DFT results

formula; method; remark; result
Fm-3m RbH(100) covered by P-42_1m BaS3(001); r2SCAN+rVV10; -; "work of separation 0.19 J/m2; minimum interfacial distance 3.19 Å; interface dipole (ID) 0.84 eV"
GeS monolayer on a MoSi2(110) electrode; r2SCAN+rVV10; the sheet didn't stay whole; "work per unit area to rigidly separate the interface 1.403 J/m2; interfacial spacing 2.491 Å; work function Φ of the contact 4.147 eV; sheet-induced vacuum level shift 0.101 eV"
CuGa2 on 4H-SiC(0001); r2SCAN with HSE06 band edges; this method failed its lab check; "E_c − E_F at the interface 1.46 eV; E_F − E_v at the interface 1.68 eV"
P-4m2 CdZnTe2(100) [zincblende (110)]/Ia-3 La2O3(110) stack; r2SCAN+rVV10 with HSE06 band edges; -; "E_v(CdZnTe2) - E_v(La2O3) 1.60 eV; E_c(CdZnTe2) - E_c(La2O3) -1.78 eV"